DFT results

At the r²SCAN level, RbPt(SO4)2 (P-1) shows an average on-site IFC (Rb) of 28 N/m, an average on-site IFC (Pt) of 473 N/m, an average on-site IFC (S) of 1126 N/m and an average on-site IFC (O) of 361 N/m. According to r²SCAN, Sc6Al2N (scandium aluminum nitride) (Fm-3m) has an average on-site IFC (Sc) of 113 N/m, an average on-site IFC (Al) of 80 N/m and an average on-site IFC (N) of 159 N/m.